Ge at the Σ5 (310)[001] symmetric tilt grain boundary in fcc Cu, most stable site, one solute atom per 0.81 nm² by DFT (r2SCAN) => shortest Ge-Cu distance from the solute 2.30 angstrom, Bader charge of the Ge solute -0.05 e, Voronoi polyhedral volume of the Ge solute atom 12.4 Å3